Computed values

Calculations on the intermediate in the aqueous oxidation of the Si-Si bond of Si(OH)3-SiH2BH3⁻ (a cluster model of boron-doped silicon) by H2O2 (3 further explicit waters, etchant at 1 mol/L, multistep oxidation; at this point: adduct) with ωB97M-V/SMD//B3LYP-D4 yield a WBI(Si–Si_leaving) of 0.86, a partial charge on the central Si from IAO population analysis of 1.47 e and a q_IAO(leaving Si) of 0.22 e. With ωB97M-V/SMD//B3LYP-D4, we obtain for the first transition state in the aqueous cleavage of the Si-Si bond of SiH(SiH3)2-SiH3 (a cluster model of silicon) by water (helped by F⁻) (3 further explicit waters, etchant at 1 mol/L, associative path; at this point: Si-O forms and 2 H transfers) a WBI(Si–Si_leaving) of 0.99, a partial charge on the central Si from IAO population analysis of 0.13 e, a q_IAO(leaving Si) of 0.40 e and a Wiberg index of the developing Si···O bond of 0.19. Calculations on the first intermediate in the aqueous cleavage of the Si-Si bond of SiH(SiH3)2-SiH3 (a cluster model of silicon) by NH2O⁻ (3 further explicit waters, etchant at 1 mol/L, associative path; at this point: adduct) with ωB97M-V/SMD//B3LYP-D4 yield a WBI(Si–Si_leaving) of 0.77, a partial charge on the central Si from IAO population analysis of 0.32 e, a q_IAO(leaving Si) of 0.17 e and a Wiberg bond order of the new Si–O bond of 0.35. Calculations on the second transition state in the aqueous oxidation of the Si-Si bond of SiH2(OH)-SiH2CH3 (a cluster model of carbon-doped silicon) by H2O2 (3 further explicit waters, etchant at 1 mol/L, multistep oxidation; at this point: Si-O forms, Si-Si breaks, O-O breaks and H transfer) with ωB97M-V/SMD//B3LYP-D4 yield a WBI(Si–Si_leaving) of 0.76, a partial charge on the central Si from IAO population analysis of 0.98 e and a q_IAO(leaving Si) of 0.57 e. With ωB97M-V/SMD//B3LYP-D4, we obtain for the second transition state in the aqueous cleavage of the Si-Si bond of Si(SiH3)2(OH)-SiH3 (a cluster model of silicon) by HF2⁻ (no further explicit waters, etchant at 1 mol/L, associative path; at this point: Si-Si breaks and 2 H transfers) a WBI(Si–Si_leaving) of 0.07, a partial charge on the central Si from IAO population analysis of 1.11 e and a q_IAO(leaving Si) of -0.25 e. Calculations on the first transition state in the aqueous oxidation of the Si-Si bond of SiHF-Si on an edge of a ten-atom cage cut from silicon and capped with H, as on a (100) face (a cluster model of silicon) by H2O2 (3 further explicit waters, etchant at 1 mol/L, multistep oxidation; at this point: Si-O forms and H transfer) with ωB97M-V/SMD//B3LYP-D4 yield a WBI(Si–Si_leaving) of 0.92, a partial charge on the central Si from IAO population analysis of 0.80 e, a q_IAO(leaving Si) of -0.01 e and a Wiberg index of the developing Si···O bond of 0.35. With ωB97M-V/SMD//B3LYP-D4, we obtain for the second transition state in the aqueous oxidation of the Si-Si bond of Si(SiH3)(OH)F-SiH3 (a cluster model of silicon) by HO2⁻ (3 further explicit waters, etchant at 1 mol/L, multistep oxidation; at this point: Si-O forms, Si-Si breaks and O-O breaks) a WBI(Si–Si_leaving) of 0.68, a partial charge on the central Si from IAO population analysis of 1.25 e and a q_IAO(leaving Si) of 0.26 e. With ωB97M-V/SMD//B3LYP-D4, we obtain for the second transition state in the aqueous oxidation of the Si-Si bond of SiF-Si across the dimer of a nine-atom cage cut from Si(100) and capped with H (a cluster model of silicon) by H2O2 (3 further explicit waters, etchant at 1 mol/L, multistep oxidation; at this point: Si-O forms, Si-Si breaks, O-O breaks and 2 H transfers) a WBI(Si–Si_leaving) of 0.63, a partial charge on the central Si from IAO population analysis of 0.82 e and a q_IAO(leaving Si) of -0.07 e. With ωB97M-V/SMD//B3LYP-D4, we obtain for the third transition state in the aqueous oxidation of the Si-Si bond of SiH2(OH)-SiH2CH3 (a cluster model of carbon-doped silicon) by peracetic acid (3 further explicit waters, etchant at 1 mol/L, multistep oxidation; at this point: 2 Si-O bonds form, Si-Si breaks and O-O breaks) a WBI(Si–Si_leaving) of 0.71, a partial charge on the central Si from IAO population analysis of 0.92 e, a q_IAO(leaving Si) of 0.64 e and a Wiberg index of the developing Si···O bond of 0.07. With ωB97M-V/SMD//B3LYP-D4, we obtain for the second transition state in the aqueous oxidation of the Si-Si bond of Si(SiH3)F2-SiH3 (a cluster model of silicon) by H2O2 with H3O⁺ (3 further explicit waters, etchant at 1 mol/L, its parts already together, multistep oxidation; at this point: Si-O forms, Si-Si breaks, O-O breaks and H transfer) a WBI(Si–Si_leaving) of 0.73, a partial charge on the central Si from IAO population analysis of 1.28 e and a q_IAO(leaving Si) of 0.27 e. With ωB97M-V/SMD//B3LYP-D4, we obtain for the intermediate in the aqueous oxidation of the Si-Si bond of Si(SiH3)(PH2)(OH)-SiH3 (a cluster model of silicon with phosphorus) by peracetic acid (3 further explicit waters, etchant at 1 mol/L, multistep oxidation; at this point: adduct) a WBI(Si–Si_leaving) of 0.89, a partial charge on the central Si from IAO population analysis of 0.81 e and a q_IAO(leaving Si) of 0.32 e. Calculations on the intermediate in the aqueous oxidation of the Si-Si bond of Si(OH)2F-SiH3 (a cluster model of silicon) by H2O2 (3 further explicit waters, etchant at 1 mol/L, multistep oxidation; at this point: adduct) with ωB97M-V/SMD//B3LYP-D4 yield a WBI(Si–Si_leaving) of 0.88, a partial charge on the central Si from IAO population analysis of 1.55 e and a q_IAO(leaving Si) of 0.28 e. Calculations on the second transition state in the aqueous oxidation of the Si-Si bond of Si(SiH3)(OH)2-SiH3 (a cluster model of silicon) by H2O2 with NH3 (3 further explicit waters, etchant at 1 mol/L, its parts already together, multistep oxidation; at this point: Si-O forms, Si-Si breaks, O-O breaks and H transfer) with ωB97M-V/SMD//B3LYP-D4 yield a WBI(Si–Si_leaving) of 0.68, a partial charge on the central Si from IAO population analysis of 1.22 e and a q_IAO(leaving Si) of 0.25 e. With ωB97M-V/SMD//B3LYP-D4, we obtain for the first intermediate in the aqueous cleavage of the Si-Si bond of Si(BH3⁻)(SiH3)(OH)-SiH3 (a cluster model of silicon with boron) by OH⁻ (3 further explicit waters, etchant at 1 mol/L, associative path; at this point: adduct) (remark: continuum solvation is poor at so high a charge) a WBI(Si–Si_leaving) of 0.66, a partial charge on the central Si from IAO population analysis of 0.89 e and a q_IAO(leaving Si) of 0.08 e. With ωB97M-V/SMD//B3LYP-D4, we obtain for the first transition state in the aqueous oxidation of the Si-Si bond of SiH(OH)-SiH2 in the ring SiH(OH)(SiH2)4 (a cluster model of amorphous silicon) by H2O2 (3 further explicit waters, etchant at 1 mol/L, multistep oxidation; at this point: Si-O forms and 3 H transfers) a WBI(Si–Si_leaving) of 0.92, a partial charge on the central Si from IAO population analysis of 0.79 e, a q_IAO(leaving Si) of 0.15 e and a Wiberg index of the developing Si···O bond of 0.41. Calculations on the second transition state in the aqueous cleavage of the Si-Si bond of Si(OH)2F-SiH3 (a cluster model of silicon) by HF2⁻ (3 further explicit waters, etchant at 1 mol/L, associative path; at this point: Si-Si breaks) with ωB97M-V/SMD//B3LYP-D4 yield a WBI(Si–Si_leaving) of 0.22, a partial charge on the central Si from IAO population analysis of 1.97 e and a q_IAO(leaving Si) of -0.26 e. With ωB97M-V/SMD//B3LYP-D4, we obtain for the second transition state in the aqueous cleavage of the Si-Si bond of SiH2(OH)-SiH2CH3 (a cluster model of carbon-doped silicon) by HF2⁻ (3 further explicit waters, etchant at 1 mol/L, associative path; at this point: Si-Si breaks and 2 H transfers) a WBI(Si–Si_leaving) of 0.25, a partial charge on the central Si from IAO population analysis of 1.35 e and a q_IAO(leaving Si) of 0.05 e. With ωB97M-V/SMD//B3LYP-D4, we obtain for the transition state in the aqueous oxidation of the Si-Si bond of SiH2(SiH3)-SiH3 (a cluster model of silicon) by H2SO5 (3 further explicit waters, etchant at 1 mol/L, its parts already together, one-step oxidation; at this point: 2 Si-O bonds form, Si-Si breaks, O-O breaks and 2 H transfers) a WBI(Si–Si_leaving) of 0.76, a partial charge on the central Si from IAO population analysis of 0.24 e, a q_IAO(leaving Si) of 0.54 e and a Wiberg index of the developing Si···O bond of 0.15. Calculations on the first transition state in the aqueous cleavage of the Si-Si bond of Si(OSiH3)(SiH3)(OH)-SiH3 (a cluster model of silicon with oxygen) by HF (3 further explicit waters, etchant at 1 mol/L, associative path; at this point: Si-F forms and 2 H transfers) with ωB97M-V/SMD//B3LYP-D4 yield a WBI(Si–Si_leaving) of 0.92, a partial charge on the central Si from IAO population analysis of 1.09 e, a q_IAO(leaving Si) of 0.33 e and a Wiberg index of the developing Si···F bond of 0.26. Calculations on the first intermediate in the aqueous cleavage of the Si-Si bond of SiF-Si under the dimer of a nine-atom cage cut from Si(100) and capped with H (a cluster model of silicon) by HF2⁻ (3 further explicit waters, etchant at 1 mol/L, associative path; at this point: adduct) with ωB97M-V/SMD//B3LYP-D4 yield a WBI(Si–Si_leaving) of 0.92, a partial charge on the central Si from IAO population analysis of 0.80 e and a q_IAO(leaving Si) of 0.17 e. With ωB97M-V/SMD//B3LYP-D4, we obtain for the second transition state in the aqueous cleavage of the Si-Si bond of Si(SiH3)2(OH)-SiH3 (a cluster model of silicon) by water (4 further explicit waters, in pure water, associative path; at this point: H transfer) a WBI(Si–Si_leaving) of 0.73, a partial charge on the central Si from IAO population analysis of 0.77 e and a q_IAO(leaving Si) of 0.11 e. Calculations on the first transition state in the aqueous cleavage of the Si-Si bond of Si(SiH3)3-SiH3 (a cluster model of silicon) by water (3 further explicit waters, in pure water, direct path with no adduct; at this point: Si-O forms, Si-Si breaks and H transfer) with ωB97M-V/SMD//B3LYP-D4 yield a WBI(Si–Si_leaving) of 0.36, a partial charge on the central Si from IAO population analysis of 0.42 e, a q_IAO(leaving Si) of -0.10 e and a Wiberg index of the developing Si···O bond of 0.62. With ωB97M-V/SMD//B3LYP-D4, we obtain for the second intermediate in the aqueous cleavage of the Si-Si bond of SiF-Si at a corner of a ten-atom cage cut from silicon and capped with H, as on a (111) face (a cluster model of silicon) by F⁻ (3 further explicit waters, etchant at 1 mol/L, associative path; at this point: with the bond broken and a new group on the center) a WBI(Si–Si_leaving) of 0.04, a partial charge on the central Si from IAO population analysis of 1.14 e and a q_IAO(leaving Si) of -0.27 e. With ωB97M-V/SMD//B3LYP-D4, we obtain for the second transition state in the aqueous cleavage of the Si-Si bond of SiH(OH)-SiH2 in the ring SiH(OH)(SiH2)4 (a cluster model of amorphous silicon) by HF2⁻ (3 further explicit waters, etchant at 1 mol/L, associative path; at this point: Si-Si breaks) a WBI(Si–Si_leaving) of 0.26, a partial charge on the central Si from IAO population analysis of 1.19 e and a q_IAO(leaving Si) of -0.30 e. Calculations on the transition state in the aqueous oxidation of the Si-Si bond of SiH2-SiH2 in the ring SiH2(SiH2)3 (a cluster model of amorphous silicon) by H2O2 (3 further explicit waters, etchant at 1 mol/L, one-step oxidation; at this point: 2 Si-O bonds form, Si-Si breaks, O-O breaks and 3 H transfers) with ωB97M-V/SMD//B3LYP-D4 yield a WBI(Si–Si_leaving) of 0.71, a partial charge on the central Si from IAO population analysis of 0.55 e, a q_IAO(leaving Si) of 0.14 e and a Wiberg index of the developing Si···O bond of 0.46. With ωB97M-V/SMD//B3LYP-D4, we obtain for the first transition state in the aqueous cleavage of the Si-Si bond of Si(OH)2F-SiH3 (a cluster model of silicon) by HF (3 further explicit waters, etchant at 1 mol/L, associative path; at this point: Si-F forms and 2 H transfers) a WBI(Si–Si_leaving) of 0.90, a partial charge on the central Si from IAO population analysis of 1.59 e, a q_IAO(leaving Si) of 0.30 e and a Wiberg index of the developing Si···F bond of 0.17. Calculations on the second transition state in the aqueous oxidation of the Si-Si bond of SiH2(OH)-Si(SiH3)(GeH3)2 (a cluster model of SiGe) by HO2⁻ (3 further explicit waters, etchant at 1 mol/L, multistep oxidation; at this point: Si-O forms, Si-Si breaks, O-O breaks and H transfer) with ωB97M-V/SMD//B3LYP-D4 yield a WBI(Si–Si_leaving) of 0.63, a partial charge on the central Si from IAO population analysis of 1.06 e and a q_IAO(leaving Si) of -0.13 e. With ωB97M-V/SMD//B3LYP-D4, we obtain for the second transition state in the aqueous cleavage of the Si-Si bond of Si(OSiH3)(SiH3)(OH)-SiH3 (a cluster model of silicon with oxygen) by water (3 further explicit waters, in pure water, associative path; at this point: Si-Si breaks) a WBI(Si–Si_leaving) of 0.38, a partial charge on the central Si from IAO population analysis of 1.38 e and a q_IAO(leaving Si) of -0.15 e. Calculations on the first transition state in the aqueous cleavage of the Si-Si bond of SiH(OH)-Si on an edge of a ten-atom cage cut from silicon and capped with H, as on a (100) face (a cluster model of silicon) by HF2⁻ (3 further explicit waters, etchant at 1 mol/L, associative path; at this point: Si-F forms and 2 H transfers) with ωB97M-V/SMD//B3LYP-D4 yield a WBI(Si–Si_leaving) of 0.94, a partial charge on the central Si from IAO population analysis of 0.79 e, a q_IAO(leaving Si) of 0.02 e and a Wiberg index of the developing Si···F bond of 0.19. Calculations on the second transition state in the aqueous oxidation of the Si-Si bond of Si(OSiH3)(SiH3)(OH)-SiH3 (a cluster model of silicon with oxygen) by H2O2 (3 further explicit waters, etchant at 1 mol/L, multistep oxidation; at this point: Si-O forms, Si-Si breaks, O-O breaks and 3 H transfers) with ωB97M-V/SMD//B3LYP-D4 yield a WBI(Si–Si_leaving) of 0.67, a partial charge on the central Si from IAO population analysis of 1.19 e and a q_IAO(leaving Si) of 0.27 e. Calculations on the first transition state in the aqueous cleavage of the Si-Si bond of SiH(SiH3)2-SiH3 (a cluster model of silicon) by HF with acetic acid (3 further explicit waters, etchant at 1 mol/L, its parts already together, associative path; at this point: Si-F forms and 3 H transfers) with ωB97M-V/SMD//B3LYP-D4 yield a WBI(Si–Si_leaving) of 0.90, a partial charge on the central Si from IAO population analysis of 0.21 e, a q_IAO(leaving Si) of 0.27 e and a Wiberg index of the developing Si···F bond of 0.14. With ωB97M-V/SMD//B3LYP-D4, we obtain for the second transition state in the aqueous cleavage of the Si-Si bond of SiH2(OH)-SiH2PH2 (a cluster model of phosphorus-doped silicon) by HF2⁻ (3 further explicit waters, etchant at 1 mol/L, associative path; at this point: Si-Si breaks and H transfer) a WBI(Si–Si_leaving) of 0.30, a partial charge on the central Si from IAO population analysis of 1.33 e and a q_IAO(leaving Si) of -0.12 e.